DFT results

crystal; space group; system; method; remark; result
orthorhombic perovskite lead(II) zirconate; Pbam, #55; point defect Ca_Zr; r²SCAN; this charge state isn't settled; "net atomic charge of Ca from Bader analysis, defect charge state 0 1.58 e; net atomic charge of Ca from Bader analysis, defect charge state -2 1.56 e"
H-covered GaN(0001)-2×2 with N adatoms; -; neutral Ca atom on Ga's site, 1.05 nm² cell; r2SCAN+rVV10; the polar slab has an unscreened field; "Bader charge of the Ca atom (in the top atomic layer (a site that bears an adatom)) 1.53 e; Bader charge of the Ca atom (in the third atomic layer) 1.49 e; Bader charge of the Ca atom (in the fifth atomic layer) 1.45 e"
molybdenite (moly disulfide); P63/mmc, #194; point defect Ca_Mo; r2SCAN+rVV10; this charge state isn't settled; "net atomic charge of Ca from Bader analysis, defect charge state -1 1.31 e; net atomic charge of Ca from Bader analysis, defect charge state -2 1.29 e"
β-trisilicon tetranitride; -; point defect Ca_Si; r²SCAN; this charge state isn't settled; net atomic charge of Ca from Bader analysis, defect charge state +1 1.52 e
MgO; Fm-3m; Ca on Mg's site; r²SCAN; -; net atomic charge of Ca from Bader analysis, defect charge state 0 1.47 e
CaF2(111) facet; -; top Ca atom (originally bonded to 7 F), cell area 1.52 nm²; r2SCAN+rVV10; -; "Ca Bader charge 1.70 e; minimum bond length of the Ca atom to the surface 2.33 Å"
corundum (aluminum(III) oxide); -; point defect Ca_Al; r²SCAN; -; net atomic charge of Ca from Bader analysis, defect charge state -1 1.51 e
bare CaO(100); -; top Ca atom (originally bonded to 5 O) carrying 1 hfac (the surface has 1 H on its O atoms), 1.37 nm² cell; r2SCAN+rVV10; -; "Ca Bader charge 1.56 e; Q_Bader(ligands, total) -1.00 e; displacement of the Ca atom toward the vacuum 0.09 Å; minimum bond length of the Ca atom to the surface 2.30 Å; number of remaining Ca–surface bonds 5"